Crystal	Space group	Method	Remark	Result
AlCu	P-6m2, #187	EAM (force field)	doubtful: it relaxed to a cell whose proportions differ from the given one's by over 8%	lowest optical phonon at the zone centre (negative if imaginary) 115.3 cm⁻¹
perovskite CdCsF3	-	PBE	-	lowest optical phonon at the zone centre (negative if imaginary) 73.44 cm⁻¹; mean electronic relative permittivity 2.611; long-wavelength refractive index (mean over directions) 1.616; birefringence (extraordinary less ordinary index) 0.000